First-principles data

compound	space group	system	functional	DOS near E_F (about ±0.4 eV) [states/eV per atom]
SnSi4C3Ge2	P3m1	N substituting for C (next to 1 Si), 1 in 9	DFT (r2SCAN)	0.193